Computed values

formula; case; method; remark; ΔE_seg,FS from interstitial bulk W, minimum-energy site on either fracture surface, negative if bound [eV]
B impurity at the bcc-W Σ13(431)[-111] STGB; one solute per 1.02 nm² of boundary area; r²SCAN; not checked against measurements; -2.74